atomic fluorine occupying a subsurface interstice of silicon/titanium-terminated TiSi(210), axes b < c < a, the most weakly bound atom of an adsorbed layer of 5.1 F atoms/nm² (5 per cell), with the others left on the surface, most stable site up to 2.15 Å deep by rev-vdW-DF2 → F height above the topmost atoms of the clean surface -1.59 Å, r(F–nearest Ti) 2.11 Å, r(F–nearest Si) 2.38 Å, nearest-neighbor F–F distance between this atom and the rest of the layer 3.82 Å, Bader effective charge of F -0.87 e